Computed values

a collision-limit estimate on CCSD(T)//PBE0-D3(BJ) run on gas-phase reaction MoCl3(NMe2)2 → MoCl2(NMe2)2 + Cl (remark: not checked against measurements; a ground state's spin is unsure) finished: log₁₀ of the upper-bound high-pressure-limit rate coefficient in s⁻¹ at 200 °C = -14.2, log₁₀ of the upper-bound high-pressure-limit rate coefficient in s⁻¹ at 300 °C = -8.9, log₁₀ of the upper-bound high-pressure-limit rate coefficient in s⁻¹ at 400 °C = -5.3
a collision-limit estimate on PBE0-D3(BJ) run on gas-phase reaction ZrCl4(thf) → ZrCl4 + THF, thf: tetrahydrofuran (remark: not checked against measurements) finished: log₁₀ of the upper-bound high-pressure-limit rate coefficient in s⁻¹ at 200 °C = 8.9, log₁₀ of the upper-bound high-pressure-limit rate coefficient in s⁻¹ at 300 °C = 10.5, log₁₀ of the upper-bound high-pressure-limit rate coefficient in s⁻¹ at 400 °C = 11.6
a collision-limit estimate on ωB97M(2)//PBE0-D3(BJ) run on gas-phase reaction SiHMe(OEt)2 → SiH(OEt)2 + Me (remark: not checked against measurements) finished: log₁₀ of the upper-bound high-pressure-limit rate coefficient in s⁻¹ at 200 °C = -25.6, log₁₀ of the upper-bound high-pressure-limit rate coefficient in s⁻¹ at 300 °C = -17.8, log₁₀ of the upper-bound high-pressure-limit rate coefficient in s⁻¹ at 400 °C = -12.4
a collision-limit estimate on r²SCAN-D4//PBE0-D3(BJ) run on the gas-phase reaction PbEt2 → PbEt + Et (remark: not checked against measurements) finished: log₁₀ of the upper-bound high-pressure-limit rate coefficient in s⁻¹ at 200 °C = 3.8, log₁₀ of the upper-bound high-pressure-limit rate coefficient in s⁻¹ at 300 °C = 6.6, log₁₀ of the upper-bound high-pressure-limit rate coefficient in s⁻¹ at 400 °C = 8.5
a collision-limit estimate on r²SCAN-D4//PBE0-D3(BJ) run on gas-phase reaction ScCl2(NH2) → ScCl2 + NH2 (remark: not checked against measurements) finished: log₁₀ of the upper-bound high-pressure-limit rate coefficient in s⁻¹ at 200 °C = -27.7, log₁₀ of the upper-bound high-pressure-limit rate coefficient in s⁻¹ at 300 °C = -19.7, log₁₀ of the upper-bound high-pressure-limit rate coefficient in s⁻¹ at 400 °C = -14.2
a collision-limit estimate on CCSD(T)//PBE0-D3(BJ) run on gas-phase reaction NiCl2(PMe3)2 → NiCl2(PMe3) + PMe3 (remark: not checked against measurements; a ground state's spin is unsure; a large T1 diagnostic) finished: log₁₀ of the upper-bound high-pressure-limit rate coefficient in s⁻¹ at 200 °C = 2.0, log₁₀ of the upper-bound high-pressure-limit rate coefficient in s⁻¹ at 300 °C = 5.2, log₁₀ of the upper-bound high-pressure-limit rate coefficient in s⁻¹ at 400 °C = 7.5
a collision-limit estimate on CCSD(T)//PBE0-D3(BJ) run on gas-phase reaction ZrCl(OMe)3 → ZrCl(OMe)2 + OMe (remark: not checked against measurements) finished: log₁₀ of the upper-bound high-pressure-limit rate coefficient in s⁻¹ at 200 °C = -32.9, log₁₀ of the upper-bound high-pressure-limit rate coefficient in s⁻¹ at 300 °C = -23.6, log₁₀ of the upper-bound high-pressure-limit rate coefficient in s⁻¹ at 400 °C = -17.1
a collision-limit estimate on ωB97M(2)//PBE0-D3(BJ) run on the gas-phase reaction GeH3(CF3) → GeH3 + CF3 (remark: not checked against measurements) finished: log₁₀ of the upper-bound high-pressure-limit rate coefficient in s⁻¹ at 200 °C = -17.1, log₁₀ of the upper-bound high-pressure-limit rate coefficient in s⁻¹ at 300 °C = -11.0, log₁₀ of the upper-bound high-pressure-limit rate coefficient in s⁻¹ at 400 °C = -6.6
a collision-limit estimate on PBE0-D3(BJ) run on gas-phase reaction SeMe(vinyl) → SeMe + vinyl (remark: not checked against measurements) finished: log₁₀ of the upper-bound high-pressure-limit rate coefficient in s⁻¹ at 200 °C = -15.0, log₁₀ of the upper-bound high-pressure-limit rate coefficient in s⁻¹ at 300 °C = -9.1, log₁₀ of the upper-bound high-pressure-limit rate coefficient in s⁻¹ at 400 °C = -5.0
a collision-limit estimate on PBE0-D3(BJ) run on gas-phase reaction [In(NHMe)3]2 → 2 In(NHMe)3 (remark: not checked against measurements) finished: log₁₀ of the upper-bound high-pressure-limit rate coefficient in s⁻¹ at 200 °C = -1.1, log₁₀ of the upper-bound high-pressure-limit rate coefficient in s⁻¹ at 300 °C = 2.7, log₁₀ of the upper-bound high-pressure-limit rate coefficient in s⁻¹ at 400 °C = 5.3
a collision-limit estimate on PBE0-D3(BJ) run on gas-phase reaction Ir(acac)(cod) → Ir(acac) + cod, acac: acetylacetonato, cod: 1,5-cyclooctadiene (remark: not checked against measurements) finished: log₁₀ of the upper-bound high-pressure-limit rate coefficient in s⁻¹ at 200 °C = -33.3, log₁₀ of the upper-bound high-pressure-limit rate coefficient in s⁻¹ at 300 °C = -23.9, log₁₀ of the upper-bound high-pressure-limit rate coefficient in s⁻¹ at 400 °C = -17.2
a collision-limit estimate on r²SCAN-D4//PBE0-D3(BJ) run on gas-phase reaction ScCp3 → ScCp2 + Cp (remark: not checked against measurements) finished: log₁₀ of the upper-bound high-pressure-limit rate coefficient in s⁻¹ at 200 °C = -10.4, log₁₀ of the upper-bound high-pressure-limit rate coefficient in s⁻¹ at 300 °C = -4.9, log₁₀ of the upper-bound high-pressure-limit rate coefficient in s⁻¹ at 400 °C = -1.1